{"compound": "AgGa2Rh4Zn", "space_group": "P4/mmm", "method": "DFT (r2SCAN)", "worst-axis ρ0λ [×10⁻¹⁶ Ω m²]": 10.4}
{"compound": "Ag4F10Hf", "space_group": "I4/m", "method": "DFT (r2SCAN)", "worst-axis ρ0λ [×10⁻¹⁶ Ω m²]": 272, "degree of spin polarization of the current [%]": -100}
{"compound": "Hf6NiTe2", "space_group": "P-62m", "method": "DFT (r2SCAN)", "worst-axis ρ0λ [×10⁻¹⁶ Ω m²]": 197}
{"compound": "Cr2MnNi9", "space_group": "P4/mmm", "method": "DFT (r2SCAN)", "worst-axis ρ0λ [×10⁻¹⁶ Ω m²]": 11.7, "degree of spin polarization of the current [%]": 9}
{"compound": "VFeGaC", "space_group": "P-3m1", "method": "DFT (r2SCAN)", "worst-axis ρ0λ [×10⁻¹⁶ Ω m²]": 73.3}
{"compound": "BBiSc3", "space_group": "Cmmm", "method": "DFT (r2SCAN)", "worst-axis ρ0λ [×10⁻¹⁶ Ω m²]": 39.8, "degree of spin polarization of the current [%]": 26}
{"compound": "InPd4", "space_group": "C2/m", "method": "DFT (r2SCAN)", "worst-axis ρ0λ [×10⁻¹⁶ Ω m²]": 19.2}
{"compound": "AuMg2Sc", "space_group": "Cmcm", "method": "DFT (r2SCAN)", "worst-axis ρ0λ [×10⁻¹⁶ Ω m²]": 15.3}
{"compound": "MgPt2Sn2", "space_group": "C2/m", "method": "DFT (r2SCAN)", "worst-axis ρ0λ [×10⁻¹⁶ Ω m²]": 32.4}
{"compound": "ordered Sc2Sn0.5Ge0.5C", "space_group": "P-6m2", "method": "DFT (r2SCAN)", "worst-axis ρ0λ [×10⁻¹⁶ Ω m²]": 863}
{"compound": "CoNiTi4", "space_group": "P4/mcc", "method": "DFT (r2SCAN)", "worst-axis ρ0λ [×10⁻¹⁶ Ω m²]": 27.0}
{"compound": "Ca2Rh4PdSb3", "space_group": "P-4m2", "method": "DFT (r2SCAN)", "worst-axis ρ0λ [×10⁻¹⁶ Ω m²]": 25.8}
{"compound": "InRhSrZn", "space_group": "R3m", "method": "DFT (r2SCAN)", "worst-axis ρ0λ [×10⁻¹⁶ Ω m²]": 45.8}
{"compound": "Mn3O5", "space_group": "P-1", "method": "r2SCAN+U", "worst-axis ρ0λ [×10⁻¹⁶ Ω m²]": 68.9, "degree of spin polarization of the current [%]": 100}
{"compound": "Ca2PdSi2", "space_group": "C2/m", "method": "DFT (r2SCAN)", "worst-axis ρ0λ [×10⁻¹⁶ Ω m²]": 51.4}
{"compound": "RbAu4Ga4", "space_group": "I4/m", "method": "DFT (r2SCAN)", "worst-axis ρ0λ [×10⁻¹⁶ Ω m²]": 32.9}
{"compound": "Ag5La4Mg", "space_group": "P4/mmm", "method": "DFT (r2SCAN)", "worst-axis ρ0λ [×10⁻¹⁶ Ω m²]": 19.2}
{"compound": "NiZn4Zr", "space_group": "Pmma", "method": "DFT (r2SCAN)", "worst-axis ρ0λ [×10⁻¹⁶ Ω m²]": 22.1}
{"compound": "Mg5Sc", "space_group": "C2/m", "method": "DFT (r2SCAN)", "worst-axis ρ0λ [×10⁻¹⁶ Ω m²]": 17.7}
{"compound": "Au2Ti3Zn4", "space_group": "C2/m", "method": "DFT (r2SCAN)", "worst-axis ρ0λ [×10⁻¹⁶ Ω m²]": 37.8}
{"compound": "Ge8RuY4", "space_group": "Pmm2", "method": "DFT (r2SCAN)", "worst-axis ρ0λ [×10⁻¹⁶ Ω m²]": 72.4}
{"compound": "CoPZr4", "space_group": "P4/mcc", "method": "DFT (r2SCAN)", "worst-axis ρ0λ [×10⁻¹⁶ Ω m²]": 23.3, "degree of spin polarization of the current [%]": -3}
{"compound": "CoPd2Pt", "space_group": "P4/mmm", "method": "DFT (r2SCAN)", "worst-axis ρ0λ [×10⁻¹⁶ Ω m²]": 10.1, "degree of spin polarization of the current [%]": 14}
{"compound": "Au6La5Y", "space_group": "Immm", "method": "DFT (r2SCAN)", "worst-axis ρ0λ [×10⁻¹⁶ Ω m²]": 16.7}